DFT results

r²SCAN predicts that Ti2WCu (#123) has an E_f of -0.06 eV atom⁻¹.

PBEsol gives a Sc_Al center (6-fold site) in delta-Al3Ni2 (1/18 substitution) a substitution energy of 0.75 eV.

optB88-vdW gives the CsCaSbBr6(11-20) surface (#149) (t_film = 3.7 Å) a VBM depth below vacuum of 6.52 eV.

PBEsol predicts that a Sb_Sn (q = 0) center in ZnGaSnSb3 (#44) (30-atom host supercell, chemical potentials taken from the elemental phases) has a formation energy of 0.80 eV.